Crystal	Symmetry	Functional	Remark	Result
HfW₃Se₈	No. 1	GFN1-xTB (tight binding)	without LO-TO splitting	highest phonon wavenumber at q = 0 (without LO–TO splitting) 261 cm-1
Sc9WCo3P	P63/mmc	PBE	-	V/N 19 Å^3/atom